{"compound": "Zr2VSe6", "space_group": "R-3, #148", "method": "r2SCAN+rVV10", "calculated electronic band gap [eV]": 0.0}
{"compound": "ordered HgSe0.125Te0.875", "space_group": "P-42m, #111", "system": "Bi(Te) (site 2 of 4), 1 in every 14 substituted", "method": "PET-OMAD-S (machine-learned potential)", "substitutional energy [eV]": 1.0}
{"compound": "Ti3Ni2Si4", "space_group": "C2/m, #12", "system": "(001) surface, 6.8 Å slab", "method": "DFT-r2SCAN", "average nearest-neighbour interatomic distance [Å]": 2.368, "extent of the slab's atomic coordinates along the surface normal [Å]": 5.074, "min. internuclear distance [Å]": 2.243}
{"compound": "MgGa2Te4", "space_group": "R-3m", "method": "r2SCAN+rVV10", "remark": "doubtful: the gap is so narrow that the bands may be inverted", "hole effective mass (harmonic mean over directions) [m0]": 0.876}